Simulation summary

Within rev-vdW-DF2, SiH2F2_ads → SiHF2_ads + H_ads on silicon-terminated tetragonal MoSi2(112) (remark: the barrier may be too low, as DFT didn't follow the whole path) is found to have a transition-state Si–H bond length for the bond being broken of 1.70 Å, an absolute value of the transition-state imaginary frequency, frozen slab of 67 cm^-1, a q_ads(TS), net Bader charge of -0.36 e and a ZPE correction to Ea,fwd of -0.04 eV.
Within rev-vdW-DF2, SiHOC(CH3)(CHC(CH3)(O))(ads) → SiOC(CH3)(CHC(CH3)(O))(ads) + H(ads) on Mo(321) is found to have a transition-state Si–H bond length for the bond being broken of 2.00 Å, an absolute value of the transition-state imaginary frequency, frozen slab of 530 cm^-1, a q_ads(TS), net Bader charge of -1.37 e and a ZPE correction to Ea,fwd of -0.06 eV.